r²SCAN on HSE06 geometries gives the point defect N_i in 4H-silicon carbide (4H polytype, charge +2, spin 1/2, about Cs symmetry, nucleus: Si with 3 C at 1.83 to 1.86 Å and 1 N at 1.84 Å, 1.84 Å from the atom with the most spin, mean of 2 alike) an integrated spin magnetization in the atom's Voronoi volume of -0.002 electrons. PBEsol on HSE06 geometries gives the Pt_Si–O_i complex in c-silicon (charge -1, spin 1/2, about Cs symmetry, nucleus: Si with 1 Pt at 2.29 Å and 3 Si at 2.32 to 2.40 Å, 2.29 Å from the atom with the most spin) (remark: not a gapped ground state in this method; sensitive to the k-mesh) an integrated spin magnetization in the atom's Voronoi volume of 0.019 electrons.